DFT results

HSE06//r²SCAN+rVV10 gives initially bare 4H-SiC(11-20) after adsorption of 7.5 HBr per nm² (1.07 nm² surface cell) (remark: r2SCAN+rVV10 missed its lab check on level shifts) a ΔE<sub>vac</sub> vs. the unmodified surface (referenced to the potential deep in the slab) of 0.43 eV.